Simulation summary

Calculations on SrCuBi (space group P6<sub>3</sub>/mmc, #194) with DFT (r2SCAN) yield a shear modulus of elasticity of 32 GPa and an elastic modulus of 78 GPa. Calculations on Sr<sub>2</sub>CrO<sub>5</sub> (space group C2/m, #12) with r2SCAN+U yield an average volume per atom of 16 Å³ per atom. With DFT (r2SCAN), we obtain for Ni<sub>2</sub>PtAl<sub>3</sub> (space group P4/mmm, #123) a magnetization M of 0.0 Bohr magnetons per atom. With DFT (r2SCAN), we obtain for Li3AlH6 (space group R-3) a magnetization M of 0.0 Bohr magnetons per atom. Experiment gives ZnS (F-43m) a band gap of 3.8 eV (cubic, single crystal). With r2SCANh, we obtain for cubic zinc sulfide a theoretical E<sub>g</sub> of 3.4 eV. With DFT (r2SCAN), we obtain for the Fe<sub>7</sub>Co<sub>4</sub>Ga(2 0 -1) surface (space group P-1, #2) a specific surface energy of 2.4 J/m². Calculations on HfHg (space group P4/nmm, #129) with isotropic Eliashberg theory in r2SCAN yield a r2SCAN superconducting transition temperature from isotropic Eliashberg theory of 4.3 K. In the lab, YTiO3 (Pnma) shows a bulk modulus of 163 GPa (GdFeO3-type perovskite, isothermal, from high-pressure compression). Calculations on perovskite YTiO<sub>3</sub> with DFT (r2SCAN) yield a B<sub>0</sub> of 194 GPa. With hybrid DFT (HSE06), we obtain for CuCdGaS<sub>3</sub> (space group I-42d, #122) a theoretical E<sub>g</sub> of 1.9 eV. With hybrid DFT (HSE06), we obtain for CuIn<sub>2</sub>AsTe<sub>2</sub> (space group I-4m2, #119) a theoretical E<sub>g</sub> of 0.6 eV. With r2SCAN+rVV10, we obtain for low-temperature Na<sub>2</sub>Ti<sub>3</sub>Cl<sub>8</sub> a B<sub>0</sub> of 31 GPa. With DFT (r2SCAN), we obtain for the hexagonal MnNiGe(11-24) surface (space group P6<sub>3</sub>/mmc, #194) (remark: perhaps lowered by a distortion) a specific surface energy of 1.3 J/m². Calculations on A-site-ordered perovskite NdCu3Fe4O12 with r2SCAN+U+rVV10 yield a B<sub>0</sub> of 213 GPa. Calculations on Li2BiSe3 (space group P-1) with DFT (r2SCAN) yield a ρ<sub>calc</sub> of 5.11 g/cm3, a ΔE vs. competing phases of 57 meV atom⁻¹ and a cohesion energy of 3.02 eV per atom. With DFT (r2SCAN), we obtain for Ni<sub>2</sub>PdP (space group I-4, #82) a B<sub>0</sub> of 206 GPa. Calculations on LiBaP<sub>3</sub>O<sub>9</sub>·3H<sub>2</sub>O (space group P-1, #2) with r2SCAN0 yield a theoretical smallest direct band-gap energy E<sub>g</sub>,dir of 8.48 eV, a ρ<sub>calc</sub> of 2.73 g/cm3 and a ΔE vs. competing phases of 45 meV atom⁻¹.